Q: What does PBEsol give for the (100) CrBO4 surface in I-4, tetragonal (4.6 Å film)?
A: The net magnetization is 0.2 μ_B/atom.